Q: What does binary-encounter-Bethe (BEB) theory on Hartree-Fock orbitals with an ωB97M-V threshold give for gaseous SiF3(NH2) (name: aminotrifluorosilane) (remark: not checked against measurements)?
A: The total electron-impact ionization cross section at 12 eV is 0.0417 Å², the total electron-impact ionization cross section at 15 eV is 0.287 Å², the total electron-impact ionization cross section at 20 eV is 0.890 Å², the total electron-impact ionization cross section at 30 eV is 3.10 Å², the total electron-impact ionization cross section at 50 eV is 5.57 Å² and the total electron-impact ionization cross section at 70 eV is 6.60 Å².

Q: What does HSE06 + Boltzmann transport with a constant mean free path give for Zr3Al3C5 (space group P63/mmc) (r2SCAN structure) (remark: the same calculation in r2SCAN missed its lab check; so anisotropic that a polycrystal's value can lie far from the mean; numerically unsure, as it hardly conducts in one direction)?
A: The apparent carrier density from the size of the mean Hall coefficient at 295 K is 1.20 ×10²² cm⁻³.